Formula  System  Functional  Remark  Result
amorphous Al2O3 with 7.2 OH per nm², carrying the product of O-H* + MoCp2H2 → O-MoH2(C5H5)* + CpH  reaction MoH2(C5H5)* + H2 → MoH3* + CpH, 1.11 nm² supercell, gas pressure 10 Pa  transition-state theory on r2SCAN+rVV10  not checked against measurements; a lower path may exist; a spin crossing wasn't calculated; one patch of a glass that a learned potential made; the product can fall back, so it assumes a further step that takes 1 s; the slab has a lower form  log10 of the net rate per site in s⁻¹, ignoring competing reactions (150 °C) -18.1; log10 of the net rate per site in s⁻¹, ignoring competing reactions (250 °C) -16.6; log10 of the net rate per site in s⁻¹, ignoring competing reactions (350 °C) -15.6; log10 of the net rate per site in s⁻¹, ignoring competing reactions (450 °C) -13.1
dried a-SiO2 with strained, exposed Si sites and 1.4 free OH/nm²  reaction O-H* + Hf(MeCp)2Me(OMe) → O-Hf(MeCp)2Me* + MeOH (Hf(MeCp)2Me(OMe) = methoxo(methyl)bis(methylcyclopentadienyl)hafnium), lateral cell area: 1.45 nm²  rev-vdW-DF2//r2SCAN+rVV10  r2SCAN+rVV10 missed its lab check on barriers; one patch of a glass that a learned potential made; the slab has a lower form  activation barrier (from the adsorbed state) 1.28 eV; transition-state energy (relative to the separated reactants) -0.55 eV
(2×1)-reconstructed Si(100) with each dimer capped by one NH2 and one H (NH2 groups all on the same side of the row)  reaction Mo(CO)6 → Mo(CO)5* + CO, lateral cell area: 1.18 nm²  r2SCAN+rVV10  -  length of the new Mo-N bond in the product 2.35 Å
bare W(110) slab  reaction HfCl4 → HfCl3* + Cl* at a full inhibitor layer of 1,2-ethanedithiol (bound by ethanedithiol → C2H5S2* + ½ H2; 3.4 per nm²), less one molecule per cell,, 1.48 nm² supercell, gas pressure 10 Pa  transition-state theory on rev-vdW-DF2//r2SCAN+rVV10  not checked against measurements; an unconfirmed saddle; with estimated vibrations  Arrhenius activation energy of the reaction from the adsorbed state (250 °C) 0.40 eV; log10 of the rate constant of the reaction from the adsorbed state in s⁻¹ (250 °C) 9.3; log10 of the reverse rate constant in s⁻¹ (250 °C) 12.6; log10 of the forward rate per site in s⁻¹, ignoring the reverse reaction (250 °C) 4.1
O-MoO2Br*-bearing amorphous TiO2 surface with 4.1 OH per nm², made by O-H* + MoO2Br2 → O-MoO2Br* + HBr  reaction MoO2Br* + H2 → MoHOBr(OH)*, lateral cell area: 1.46 nm²  HSE06-D3(BJ)//r2SCAN+rVV10  not checked against measurements; one patch of a glass that a learned potential made; the precursor's own reaction is doubtful  activation barrier (from the adsorbed state) 1.65 eV; transition-state energy (relative to the separated reactants) 1.53 eV; reaction energy (from the separated reactants to the adsorbed products) -0.16 eV
bare TiSi2 (C54) (001)  reaction C4H12NSi* → CH3* + C3H9NSi* at a full inhibitor layer of bis(dimethylamino)dimethylsilane (bound by SiMe2(NMe2)2 → SiC4H12N* + C2H6N*; 1.3 per nm²), lateral cell area: 1.57 nm²  r2SCAN+rVV10  this method missed its lab check on layers' densities and losses; the slab has a lower form  activation barrier 1.02 eV
β-Si3N4(0001) with 6.0 OH and 6.0 NH per nm², carrying the product of O-H* + MoCp2H2 → O-MoH(C5H5)2* + H2  H2 adsorbed, lateral cell area: 1.50 nm²  r2SCAN+rVV10  not checked against measurements; the slab has a lower form  molecular adsorption energy (negative if bound) -0.07 eV
bare Cu(111)  reaction HfCl4 → HfCl3* + Cl* at a full inhibitor layer of butyltrihydroxysilane (bound by Si(nBu)(OH)3 → SiC4H11O3* + ½ H2; 5.4 per nm²), 1.48 nm² cell, gas at 10 Pa  transition-state theory on rev-vdW-DF2//r2SCAN+rVV10  not checked against measurements; from a constrained structure, not a true saddle; includes a rearrangement of the surface; the reference layer relaxed to a lower form; the top may be a constrained point on the way into the layer; with estimated vibrations  Arrhenius activation energy of the reaction from the adsorbed state (250 °C) 1.81 eV; log10 of the rate constant of the reaction from the adsorbed state in s⁻¹ (250 °C) -4.3; log10 of the forward rate per site in s⁻¹, ignoring the reverse reaction (250 °C) -15.6
Si0.5Ge0.5(100) surface in which each Si–Ge dimer has OH on Si and H on Ge, with the OH alternating between the two sides of the row  reaction Ge-H* + MoOCl4 → Ge-Cl* + MoHOCl3, lateral cell area: 1.22 nm²  r2SCAN+rVV10  one random arrangement of the alloy  length of the new Ge-Cl bond in the product 2.26 Å
bare Pt(111) slab  reaction C6H17N2Si* → CH2* + C5H15N2Si* at a full inhibitor layer of bis(dimethylamino)dimethylsilane (bound by SiMe2(NMe2)2 → SiC6H17N2* + ½ H2; 1.2 per nm²), lateral cell area: 1.67 nm²  r2SCAN+rVV10  -  Bader charge of the reacting Si atom at the transition state 2.81 e; Bader charge of the reacting C atom at the transition state -0.70 e
model ruthenium native oxide, disordered RuO2 on Ru(0001), OH density 3.8 per nm²  bis(ethylcyclopentadienyl)ruthenium adsorbed on a full inhibitor layer of aniline (bound by aniline + OH* → C6H6N* + H2O; 3.8 per nm²), less one molecule per cell,, lateral cell area: 1.57 nm²  optB88-vdW//r2SCAN+rVV10  not checked against measurements; its electronic state is in doubt; one patch of a glass that a learned potential made  molecular adsorption energy (negative if bound) -1.55 eV
amorphous InGaZnO4 with 6.9 OH per nm²  reaction Hf(OtBu)4 → Hf(OtBu)3* + OtBu* (with one of the surface's OH pulled off it and onto the Hf in the product's settled form; Hf(OtBu)4 = tetrakis(tert-butoxo)hafnium), 2.33 nm² cell  HSE06-D3(BJ)//r2SCAN+rVV10  r2SCAN+rVV10 missed its lab check on barriers; a lower path may exist; one patch of a glass that a learned potential made; the slab has a lower form  transition-state energy (relative to the separated reactants) -1.09 eV
TiN(100) (clean surface)  full inhibitor layer of (dimethylamino)dimethyl(3,3,3-trifluoropropyl)silane (bound by SiMe2(C2H4CF3)(NMe2) → SiC7H15NF3* + ½ H2), 1.78 nm² periodic slab, molecular surface concentration 1.7 nm⁻²  optB88-vdW//r2SCAN+rVV10  r2SCAN+rVV10 missed its lab check on layers' densities and losses; this layer may not form  mean reaction energy per molecule -1.10 eV
Ru(0001)-(1×1)-H with H in fcc sites  full inhibitor layer of butanethiol (bound by BuSH → C4H9S* + ½ H2), 1.57 nm² periodic slab, molecular surface concentration 4.4 nm⁻²  r2SCAN+rVV10  some protons have moved; the full layer is unfavourable at 200 °C and 100 Pa; this layer may not form  fraction of the surface covered by the molecules' van der Waals spheres 0.93; diameter of the widest opening 1.8 Å; mean height of the molecules' top atoms above the surface 7.2 Å
bare Co(0001)  reaction Ru(tmm)(CO)3 → Ru(tmm)(CO)2* + CO* (Ru(tmm)(CO)3 = tricarbonyl(trimethylenemethane)ruthenium) at a full inhibitor layer of trimethoxy(propyl)silane (bound by Si(nPr)(OMe)3 → SiC6H15O3* + ½ H2; 1.4 per nm²), 1.47 nm² cell, gas at 10 Pa  transition-state theory on r2SCAN+rVV10  not checked against measurements; from a constrained structure, not a true saddle; the inhibitors move aside, over an unknown barrier; with estimated vibrations  log10 of the forward rate per site in s⁻¹, ignoring the reverse reaction (250 °C) 4.2
a-MoO3 surface (4.1 OH nm⁻²) representing the native oxide of molybdenum  reaction [C6H6N]* + Ru(EtCp)2 → EtCp* + [C6H6N]Ru(EtCp) (Ru(EtCp)2 = bis(ethylcyclopentadienyl)ruthenium) at a full inhibitor layer of aniline (bound by aniline + OH* → C6H6N* + H2O; 2.7 per nm²), 1.46 nm² supercell, gas pressure 10 Pa  transition-state theory on optB88-vdW//r2SCAN+rVV10  not checked against measurements; a structure isn't fully relaxed; from a constrained structure, not a true saddle; one patch of a glass that a learned potential made; the product can fall back, so it assumes a further step that takes 1 s; with estimated vibrations  log10 of the net rate per site in s⁻¹, ignoring competing reactions (150 °C) -21.5; log10 of the net rate per site in s⁻¹, ignoring competing reactions (250 °C) -19.9; log10 of the net rate per site in s⁻¹, ignoring competing reactions (350 °C) -17.5
a-HfO2 with an OH site density of 6.7 sites/nm²  reaction O-H* + HfCpCl3 → O-HfCl3* + CpH (HfCpCl3 = trichloro(cyclopentadienyl)hafnium) at a full inhibitor layer of butanethiol (bound by BuSH + OH* → C4H9S* + H2O; 3.3 per nm²), 1.19 nm² supercell, gas pressure 10 Pa  transition-state theory on r2SCAN+rVV10  not checked against measurements; an unconfirmed saddle; one patch of a glass that a learned potential made; with estimated vibrations  log10 of the prefactor of the reaction from the adsorbed state in s⁻¹ (250 °C) 13.1; log10 of the rate constant of the reaction from the adsorbed state in s⁻¹ (250 °C) -7.9
wurtzite-structure (B4) CoO(0001) with 5.7 bridging OH per nm², standing in for the native oxide of cobalt  reaction C4H9O3P* + H* → C4H10 + O3P* at a full inhibitor layer of butylphosphonic acid (bound by BuPO3H2 → PC4H10O3* + H*; 2.8 per nm²), lateral cell area: 1.40 nm²  transition-state theory on HSE06-D3(BJ)//r2SCAN+rVV10  r2SCAN+rVV10 missed its lab check on layers' densities and losses; a product that is written as adsorbed lies loose; its electronic state is in doubt; other bonds change too  Arrhenius activation energy of desorption of the gaseous product (250 °C) 0.43 eV; log10 of the rate constant of desorption of the gaseous product in s⁻¹ (250 °C) 12.0
amorphous WO3 surface bearing 4.1 OH groups per square nanometer, a model of the native oxide on W metal  reaction MoCl5 → MoCl4* + Cl* at a full inhibitor layer of acetic acid (bound by AcOH + OH* → C2H3O2* + H2O; 3.4 per nm²), less one molecule per cell,, 1.46 nm² supercell, gas pressure 10 Pa  transition-state theory on rev-vdW-DF2//r2SCAN+rVV10  not checked against measurements; a higher saddle may lie on the way; an unconfirmed saddle; one patch of a glass that a learned potential made; the product can fall back, so it assumes a further step that takes 1 s; with estimated vibrations  log10 of the net rate per site in s⁻¹, ignoring competing reactions (250 °C) -3.6; log10 of the net rate per site in s⁻¹, ignoring competing reactions (400 °C) -5.8; log10 of the net rate per site in s⁻¹, ignoring competing reactions (550 °C) -7.2
GaN(0001) with three OH and one H2O per four surface Ga atoms  HfCl4 adsorbed, lateral cell area: 1.05 nm²  r2SCAN+rVV10  not checked against measurements; includes a surface proton's move; the polar slab has an unscreened field; the slab has a lower form  molecular adsorption energy (negative if bound) -2.13 eV
Mo(110) with a (2×1) array of threefold-coordinated O adatoms at a coverage of 0.5 ML  reaction [C6H5N]H* + Ru(EtCp)2 → [C6H5N]Ru(EtCp)* + EtCpH (Ru(EtCp)2 = bis(ethylcyclopentadienyl)ruthenium) at a full inhibitor layer of aniline (bound by aniline → C6H6N* + ½ H2; 3.9 per nm²), less one molecule per cell,, lateral cell area: 1.82 nm²  optB88-vdW//r2SCAN+rVV10  not checked against measurements; from a constrained structure, not a true saddle  transition-state energy (relative to the separated reactants) 3.67 eV; activation barrier (from the adsorbed state) 4.65 eV
rutile SnO2(110), hydroxylated (terminal OH: 4.7 nm⁻², bridging OH: 4.7 nm⁻²)  reaction O-H* + MoO2Cl2 → O-MoO2Cl* + HCl, 1.29 nm² supercell, gas pressure 10 Pa  transition-state theory on HSE06-D3(BJ)//r2SCAN+rVV10  r2SCAN+rVV10 missed its lab check on sticking probabilities; sensitive to the slab's thickness  Arrhenius activation energy of the reaction from the adsorbed state (250 °C) 0.61 eV; log10 of the rate constant of the reaction from the adsorbed state in s⁻¹ (250 °C) 7.4; log10 of the reverse rate constant in s⁻¹ (250 °C) 9.8; log10 of the reaction probability per collision (250 °C) -0.4
OH-terminated hexagonal La2O3(0001) at a coverage of 10.0 OH nm⁻²  reaction O-H* + MoO2Cl2 → O-MoOCl2(OH)*, 1.20 nm² supercell, gas pressure 10 Pa  transition-state theory on optB88-vdW//r2SCAN+rVV10  r2SCAN+rVV10 missed its lab check on sticking probabilities; a higher saddle may lie on the way; includes a surface proton's move; other bonds change too; the product can fall back, so it assumes a further step that takes 1 s; the saddle may be that of another motion; the slab has a lower form; the surface has many forms, and lower ones may exist; with estimated vibrations  log10 of the net rate per site in s⁻¹, ignoring competing reactions (150 °C) -8.5; log10 of the net rate per site in s⁻¹, ignoring competing reactions (250 °C) -6.8; log10 of the net rate per site in s⁻¹, ignoring competing reactions (350 °C) -5.6; log10 of the net rate per site in s⁻¹, ignoring competing reactions (450 °C) -4.8
hydroxylated m-ZrO2(-111), bridging OH coverage 4.5 nm⁻²  reaction [C4H9S]* + MoO2Cl2 → Cl* + [C4H9S]MoO2Cl* at a full inhibitor layer of butanethiol (bound by BuSH + OH* → C4H9S* + H2O; 3.0 per nm²), lateral cell area: 1.33 nm²  rev-vdW-DF2//r2SCAN+rVV10  not checked against measurements  reaction energy (from the separated reactants to the separated products) 0.12 eV